DFT results

indium gallium oxide (amorphous, 3 In per 1 Ga), O atom (bonded to 2 In and 2 Ga; 3.18 Å from the defect) at interstitial H (charge +1; as a hydroxyl; nearest metals Ga at 2.4 Å, In at 2.6 Å, In at 2.7 Å, In at 3.4 Å and In at 3.6 Å) by DFT-r2SCAN (remark: not checked against measurements; a learned potential made the glass; without the cell's charged background, about 0.2 eV higher per unit of positive charge; with the core hole its sign may differ) => initial-state contribution to the O 1s binding energy shift from the average over O atoms in the defect-free film 0.26 eV, initial-state ΔBE(O 1s) vs. the same atom without the defect 0.15 eV
Ge dangling bond (backed by two Si and one Ge) with added NH2 near the interface of SiO2 on relaxed Si0.5Ge0.5(001), 0.9 Å into the Si0.5Ge0.5 from interface 1 by DFT-HSE06 (remark: one site in one model) => total spin moment in charge state 0 0.00 μ_B
sapphire (aluminum oxide), N–Ga defect pair (N<sub>O</sub>–Ga<sub>Al</sub>), charge 0, spin 1/2, about C1 symmetry, nucleus: O with 4 Al at 1.86 to 1.97 Å, 2.83 Å from the atom with the most spin by r²SCAN on HSE06 geometries (remark: in a test radical the isotropic part was over 25% off the all-electron value) => ¹⁷O isotropic hyperfine coupling constant -4.02 MHz, ¹⁷O anisotropic HFCC A<sub>aniso</sub> (A∥ = A<sub>iso</sub> + 2A_aniso) -2.89 MHz
m-ZrO<sub>2</sub>(-111) carrying 2.3 terminal OH/nm², 2.3 bridging OH/nm² and 2.3 H<sub>2</sub>O/nm², reaction O-H* + InMe3 → O-InMe2* + CH4 (first ligand exchange), 1.33 nm² cell by r²SCAN+rVV10 (remark: not checked against measurements; other bonds change too) => E<sub>ads</sub> before reaction (negative = bound) -1.15 eV
the aqueous cleavage of the Si-H bond of Si(OH)3-H by HF with H3O⁺, 3 further explicit waters, etchant at 1 mol/L, its parts already together, associative path by ωB97M-V/C-PCM//B3LYP-D4 (remark: this method missed its lab check; the change with temperature is unreliable) => per-bond log10 TST rate (rate in s⁻¹) for 1 M preassociated etchant at T = 80 °C 0.1
indium zinc oxide (amorphous, 1 In per 2 Zn), O atom (bonded to 2 In and 2 Zn; 2.53 Å from the defect) at an O vacancy holding one H (charge +1; as H on metal; the missing O was bonded to 2 In and 2 Zn; nearest metals Zn at 2.0 Å, In at 2.1 Å, Zn at 2.1 Å, In at 2.5 Å and Zn at 2.9 Å) by DFT-r2SCAN (remark: not checked against measurements; a learned potential made the glass; without the cell's charged background, about 0.2 eV higher per unit of positive charge; with the core hole its sign may differ) => initial-state contribution to the O 1s binding energy shift from the average over O atoms in the defect-free film -0.09 eV, initial-state ΔBE(O 1s) vs. the same atom without the defect 0.05 eV
platinum dialuminide (PtAl<sub>2</sub>) [No. 225], interstitial S (S<sub>i</sub>), most stable site, S takes a site of Pt and pushes that atom out, S next to 8 Al, host Pt displaced off the lattice sites, S taken from H2S with release of H2 by r²SCAN+rVV10 on rescaled r²SCAN geometries (remark: not checked against measurements; the lowest interstitial has a host atom off its site, which may take a high barrier to reach; in the undisturbed crystal it would dissolve less, bind to vacancies much more strongly and perhaps move faster) => solution energy without ZPE correction -0.19 eV, solution energy including r2SCAN zero-point energy -0.29 eV
α-cristobalite SiO<sub>2</sub>(101) surface with 4.9 single silanol groups/nm², reaction O-AlMe(OiPr)* + N2H4 → O-Al(OiPr)(NHNH2)* + CH4 (co-reactant's ligand exchange; following O-H* + AlMe2(OiPr) → O-AlMe(OiPr)* + CH4; the grafted Al is bonded to one O and one OH of the surface), 1.63 nm² cell by r²SCAN+rVV10 => pre-reaction HOMO level of the slab relative to E<sub>vac</sub> -6.75 eV, lowest unoccupied energy level of the starting slab with respect to vacuum -1.47 eV, Δμ<sub>z</sub> per cell at the TS relative to the surface before reaction (z along the outward normal) 0.71 e Å
Ga<sub>2</sub>O<sub>3</sub> in the amorphous state, Ga atom (with a share of the trapped electrons; neighbours O at 1.82, 1.92 and 1.95 Å; nearest metal Ga at 2.33 Å; 3.89 Å from the defect) at interstitial H (charge -1; as a hydroxyl; nearest metals Ga at 2.5 Å, Ga at 2.5 Å, Ga at 2.8 Å, Ga at 2.9 Å and Ga at 3.1 Å) by LAK ΔSCF on r²SCAN geometries (remark: not checked against measurements; a learned potential made the glass; metals trap two of the electrons; without the cell's charged background, about 0.2 eV higher per unit of positive charge) => gallium 2p core-level binding energy minus its mean value in the film without defects -0.65 eV
HZO (HfZrO<sub>4</sub>) [No. 7], vacancy–Ta defect pair (v<sub>O</sub>–Ta<sub>Hf</sub>), an ordered alloy, in its lowest form at each charge by DFT-r2SCAN (remark: not checked against measurements) => defect relaxation volume in charge state +1 at E<sub>F</sub> = E<sub>VBM</sub> -5.2 Å³, defect relaxation volume in charge state +1 at E<sub>F</sub> = E<sub>CBM</sub> -3.1 Å³, linear strain dependence of the formation energy under in-plane biaxial tension on (001), defect charge +1, Fermi level pinned at the valence band edge 52 meV/%, first derivative of the defect formation energy with respect to tensile strain, [100] uniaxial stress, q = +1, Fermi level pinned at the top of the valence band -6 meV/%
amorphous mixed oxide of indium, gallium and zinc in the atomic proportions 3:2:1, O atom (bonded to 1 In and 2 Ga; 3.37 Å from the defect) at interstitial H (charge +1; as a hydroxyl; nearest metals Ga at 2.4 Å, In at 2.6 Å, Ga at 2.7 Å, Ga at 2.7 Å and In at 3.2 Å) by DFT-r2SCAN (remark: not checked against measurements; a learned potential made the glass; without the cell's charged background, about 0.2 eV higher per unit of positive charge; with the core hole its sign may differ) => initial-state contribution to the O 1s binding energy shift from the average over O atoms in the defect-free film 0.12 eV, initial-state ΔBE(O 1s) vs. the same atom without the defect 0.05 eV
cation-anion co-doped m-Hf<sub>0.5</sub>Zr<sub>0.5</sub>O<sub>2</sub> (P21/c), Al on 3.12% of cation sites, H on 1.56% of anion sites, stress-free, one quasi-random Zr16Hf15AlO63H cell by DFT-r2SCAN (remark: not checked against measurements) => tr(ε<sub>∞</sub>)/3 4.66
4H-SiC [P63mc], Mg on Si's site next to N on C's site, 4H polytype, charge -1, on the Si site with 4 C at 1.88 to 1.89 Å and the C site with 4 Si at 1.88 to 1.90 Å by DFT-r2SCAN => Si Bader charge averaged over 2 atoms located 4.0 Å from the center of the defect 2.75 e
amorphous In-Zn oxide (In:Zn = 2:1), O atom (bonded to 2 In and 2 Zn; 3.31 Å from the defect) at an O vacancy (charge +2; the missing O was bonded to 2 In and 1 Zn; nearest metals In at 2.4 Å, Zn at 2.6 Å, In at 2.8 Å, In at 3.0 Å and In at 3.1 Å) by LAK on r²SCAN geometries (remark: such values missed their lab check; a learned potential made the glass) => NQCC C_Q for ¹⁷O 2.36 MHz
indium zinc oxide (amorphous, 1 In per 3 Zn), Zn atom (bonded to 4 O; 3.74 Å from the defect) at interstitial H (charge -1; as H on metal; nearest metals Zn at 1.6 Å, Zn at 2.4 Å, Zn at 2.4 Å, Zn at 2.7 Å and Zn at 3.2 Å) by LAK on r²SCAN geometries (remark: such values missed their lab check; a learned potential made the glass; usually not the lowest form at this charge; includes a lasting rearrangement of the glass) => ⁶⁷Zn quadrupole coupling C_Q (eQV_zz/h) -13.8 MHz
bare W(110), one impact of a neutral 25 eV Kr atom, incident along the normal, on a line that passes 0.87 Å from W at the top and 0.84 Å from W 2.1 Å below the top, slab at 0 K by r²SCAN molecular dynamics (remark: one trajectory, not a mean) => total kinetic energy of the atoms remaining at the end of the 383 fs trajectory 3.50 eV, final potential energy gain after 383 fs 5.26 eV, time-integrated power lost through damping to the surrounding solid at the end of the 383 fs trajectory 7.29 eV